Simulation summary

Within rev-vdW-DF2, the Si-terminated IrSi(011) surface with one Si atom at 2.7 Å depth replaced by I (axes b < a < c) (remark: a whole plane shifted sideways, so it may depend on the slab's size) is found to have an I height above the topmost atoms of the clean surface of -2.46 Å, a distance of I from the ideal lattice position of 0.26 Å, a minimum I–Ir interatomic distance of 2.60 Å, a minimum I–Si interatomic distance of 3.02 Å, an I Bader charge of 0.47 e and a maximum relaxation distance of any host atom of 0.53 Å.
Within rev-vdW-DF2, I in place of one Ti atom 4.2 Å below the Al-terminated γ-TiAl(110) surface (indices of the four-atom cell) is found to have an I height above the topmost atoms of the clean surface of -4.12 Å, a distance of I from the ideal lattice position of 0.04 Å, a minimum I–Ti interatomic distance of 2.69 Å, a minimum I–Al interatomic distance of 2.96 Å, an I Bader charge of -1.13 e and a maximum relaxation distance of any host atom of 0.19 Å.
I in place of one Si atom 0.6 Å below the Si-terminated C54-TiSi2(111) surface (axes a < b < c, I relaxes off the site) was studied in rev-vdW-DF2 (remark: the clean surface is partly reconstructed), where its I height above the topmost atoms of the clean surface equals 0.62 Å, its distance of I from the ideal lattice position equals 1.52 Å, its minimum I–Ti interatomic distance equals 2.84 Å, its minimum I–Si interatomic distance equals 3.22 Å, its I Bader charge equals -0.52 e and its maximum relaxation distance of any host atom equals 0.28 Å.
Within rev-vdW-DF2, one iodine atom incorporated on the scandium sublattice of Al3Sc at 0.2 Å below the Al/Sc-terminated (111) face (I relaxes off the site) is found to have an I height above the topmost atoms of the clean surface of 1.74 Å, a distance of I from the ideal lattice position of 2.32 Å, a minimum I–Al interatomic distance of 2.80 Å, an I Bader charge of -0.71 e and a maximum relaxation distance of any host atom of 0.23 Å.
a single I-for-Co substitution 3.8 Å under the mixed Co–Si termination of CoSi2(110) was studied in rev-vdW-DF2, where its I height above the topmost atoms of the clean surface equals -3.52 Å, its distance of I from the ideal lattice position equals 0.27 Å, its minimum I–Si interatomic distance equals 2.72 Å, its I Bader charge equals -0.51 e and its maximum relaxation distance of any host atom equals 0.75 Å.
I-doped Ir(111) (one substitutional dopant, site 2.2 Å below the surface) was studied in rev-vdW-DF2, where its I height above the topmost atoms of the clean surface equals -1.87 Å, its distance of I from the ideal lattice position equals 0.31 Å, its minimum I–Ir interatomic distance equals 2.66 Å, its I Bader charge equals 0.67 e and its maximum relaxation distance of any host atom equals 0.22 Å.
I in place of one Si atom in the top plane of the Ru/Si-terminated CsCl-type RuSi(110) surface (I relaxes off the site) was studied in rev-vdW-DF2, where its I height above the topmost atoms of the clean surface equals 1.38 Å, its distance of I from the ideal lattice position equals 1.39 Å, its minimum I–Ru interatomic distance equals 2.94 Å, its minimum I–Si interatomic distance equals 3.27 Å, its I Bader charge equals -0.17 e and its maximum relaxation distance of any host atom equals 0.17 Å.
I_Si in ScSi(010) (Sc-terminated, site depth 5.4 Å) (axes c < a < b) was studied in rev-vdW-DF2, where its I height above the topmost atoms of the clean surface equals -5.01 Å, its distance of I from the ideal lattice position equals 0.38 Å, its minimum I–Sc interatomic distance equals 2.72 Å, its minimum I–Si interatomic distance equals 2.90 Å, its I Bader charge equals -0.98 e and its maximum relaxation distance of any host atom equals 0.34 Å.
Within rev-vdW-DF2, I-doped Cu(111) (one substitutional dopant, site 4.1 Å below the surface) is found to have an I height above the topmost atoms of the clean surface of -4.06 Å, a distance of I from the ideal lattice position of 0.08 Å, a minimum I–Cu interatomic distance of 2.63 Å, an I Bader charge of -0.09 e and a maximum relaxation distance of any host atom of 0.25 Å.
I in place of one Mo atom 3.1 Å below the Si-terminated tetragonal MoSi2(112) surface was studied in rev-vdW-DF2 (remark: metastable, as a structure with a displaced host atom lies over 1 eV lower), where its I height above the topmost atoms of the clean surface equals -2.77 Å, its distance of I from the ideal lattice position equals 0.60 Å, its minimum I–Si interatomic distance equals 2.66 Å, its minimum I–Mo interatomic distance equals 2.74 Å, its I Bader charge equals -0.26 e and its maximum relaxation distance of any host atom equals 1.06 Å.
I in place of one Ta atom in the top plane of the Ta(110) surface (I relaxes off the site) was studied in rev-vdW-DF2, where its I height above the topmost atoms of the clean surface equals 1.79 Å, its distance of I from the ideal lattice position equals 2.12 Å, its minimum I–Ta interatomic distance equals 2.89 Å, its I Bader charge equals -0.56 e and its maximum relaxation distance of any host atom equals 0.16 Å.
I-doped Pt(111) (one substitutional dopant, site 2.3 Å below the surface) was studied in rev-vdW-DF2, where its I height above the topmost atoms of the clean surface equals -1.89 Å, its distance of I from the ideal lattice position equals 0.42 Å, its minimum I–Pt interatomic distance equals 2.69 Å, its I Bader charge equals 0.73 e and its maximum relaxation distance of any host atom equals 0.23 Å.
a single I-for-Si substitution in the terminating Si plane of PtSi(011) (axes b < a < c, I relaxes off the site) was studied in rev-vdW-DF2 (remark: metastable, as the impurity lies lower away from the site), where its I height above the topmost atoms of the clean surface equals 1.38 Å, its distance of I from the ideal lattice position equals 2.24 Å, its minimum I–Pt interatomic distance equals 2.75 Å, its I Bader charge equals -0.15 e and its maximum relaxation distance of any host atom equals 0.29 Å.
Within rev-vdW-DF2, I in place of one Si atom 3.3 Å below the Ni/Si-terminated NiSi(010) surface (axes b < a < c) is found to have an I height above the topmost atoms of the clean surface of -3.17 Å, a distance of I from the ideal lattice position of 0.18 Å, a minimum I–Ni interatomic distance of 2.42 Å, a minimum I–Si interatomic distance of 2.94 Å, an I Bader charge of 0.05 e and a maximum relaxation distance of any host atom of 0.37 Å.
I-doped Nb(110) (one substitutional dopant, site 4.6 Å below the surface) was studied in rev-vdW-DF2, where its I height above the topmost atoms of the clean surface equals -4.57 Å, its distance of I from the ideal lattice position equals 0.01 Å, its minimum I–Nb interatomic distance equals 2.91 Å, its I Bader charge equals -0.81 e and its maximum relaxation distance of any host atom equals 0.10 Å.
the Si-terminated Mo3Si(110) surface with one Si atom at 3.2 Å depth replaced by I was studied in rev-vdW-DF2, where its I height above the topmost atoms of the clean surface equals -3.18 Å, its distance of I from the ideal lattice position equals 0.06 Å, its minimum I–Mo interatomic distance equals 2.71 Å, its I Bader charge equals -0.61 e and its maximum relaxation distance of any host atom equals 0.19 Å.